Calculated properties

Y<sub>4</sub>ON (space group #22) by r²SCAN+rVV10 (remark: doubtful: it includes the strain energy of another functional's geometry) => enthalpy of mixing ΔH<sub>mix</sub> from the I41/amd end members Y<sub>2</sub>O and Y<sub>2</sub>N -11.76 meV/atom